Computed values

| Compound | Space group | Theory | Remark | ω_max(Γ) [cm-1] |
|---|---|---|---|---|
| Ag2Co2In3Sb3 | P3m1 | DFT (PBEsol) | without LO-TO splitting | 211 |